Computed values

4H-SiC (P6₃mc, no. 186), started as P63mc (form 1); Tersoff (force field); energy relative to the P3m1 structure: -489.9 meV/atom